Computed values

crystal  system  method  remark  quadrupole coupling C_Q of ⁷¹Ga [MHz]  field-gradient asymmetry η
low-density amorphous InGaZnO$_4$ (5.24 g/cm³)  Ga atom (neighbours O at 1.82, 1.82 and 1.83 Å; H at 1.63 Å; nearest metal Zn at 2.66 Å; 1.63 Å from the defect) at interstitial H (charge -1; as H on metal; nearest metals Ga at 1.6 Å, Zn at 1.7 Å, In at 3.3 Å, Ga at 3.4 Å and In at 3.4 Å)  r²SCAN  such values missed their lab check; a learned potential made the glass; usually not the lowest form at this charge; the sign means little, as η is near 1  -7.9  0.88